First-principles data

r2SCAN+rVV10 run on monoclinic AuSbSe (C2/c) finished: theoretical a_V (lowest direct gap) = 2.00 eV, modulus of hydrostatic compression = 38.4 GPa
r2SCAN run on Ag4PdF7 (P1) finished: theoretical a_V (lowest direct gap) = -0.13 eV, logarithmic volume derivative of the magnetic moment = 0.36, modulus of hydrostatic compression = 62.7 GPa
r2SCAN run on Pr2O2(CN2) (P-3m1) (remark: 4f levels left out) finished: theoretical a_V (lowest direct gap) = -1.50 eV, modulus of hydrostatic compression = 113 GPa
r2SCAN run on beta-lanthanum scandium borate (R32) finished: theoretical a_V (lowest direct gap) = -5.88 eV, modulus of hydrostatic compression = 153 GPa
r2SCAN run on monoclinic HgPdP2O7 (C2/c) finished: theoretical a_V (lowest direct gap) = -1.11 eV, modulus of hydrostatic compression = 30.9 GPa
r2SCAN+rVV10 run on monoclinic MnSnS4 (P2/m) finished: theoretical a_V (lowest direct gap) = 3.10 eV, logarithmic volume derivative of the magnetic moment = 0.23, modulus of hydrostatic compression = 26.8 GPa
r2SCAN+U run on O3-potassium chromite finished: theoretical a_V (lowest direct gap) = 2.59 eV, logarithmic volume derivative of the magnetic moment = 0.20, modulus of hydrostatic compression = 129 GPa
r2SCAN run on rhombohedral In6IrO12 (R-3) finished: theoretical a_V (lowest direct gap) = -0.14 eV, logarithmic volume derivative of the magnetic moment = 0.16, modulus of hydrostatic compression = 170 GPa
r2SCAN run on hexagonal RbScO2 (P6_3/mmc) finished: theoretical a_V (lowest direct gap) = -1.27 eV, modulus of hydrostatic compression = 106 GPa